Simulation summary

| compound | symmetry | functional | Eu-projected spin moment magnitude from a calculation with spin-orbit coupling [μ_B] | total spin moment M_spin with spin–orbit coupling (SOC) [μB per formula unit] |
|---|---|---|---|---|
| EuHfO6RaSn | F-43m | r²SCAN | 6.87 | 6.98 |